{"formula": "Si(110), with one H on each top Si atom", "case": "etch step (*Si)(*SiH)2SiCl + HCl(g) → (*SiH)2SiCl2 + *SiH (HCl breaking the Si-Si back bond), 1.25 nm² cell", "xc": "HSE06-D3(BJ)//r2SCAN+rVV10", "remark": "r2SCAN+rVV10 missed its lab check on barriers", "E_a (from the adsorbed state) [eV]": 2.28, "energy of the transition state with respect to the infinitely separated reactants [eV]": 2.07, "E_a (reverse) [eV]": 2.43}
{"formula": "amorphous SiO2 with 4.1 OH per nm²", "case": "etch step (*O)3SiF + HF(g) + H2O(g) → (*O)2SiF2 + *OH + H2O(g) (HF breaking the Si-O back bond, with H2O as the proton's relay), at a site where one Si atom starts bonded to F at 1.58, O at 1.60, O at 1.61, O at 1.63 Å, 1.45 nm² cell", "xc": "rev-vdW-DF2//r2SCAN+rVV10", "remark": "r2SCAN+rVV10 missed its lab check on barriers; one patch of a glass that a learned potential made; one site of one small amorphous model; the reference surface relaxed to a lower form; the surface is metastable, as it has a lower form", "E_a from the adsorbed state [eV]": 0.80, "E_TS − E_separated reactants [eV]": -0.33, "barrier for the reverse step, starting from the adsorbed products [eV]": 1.63}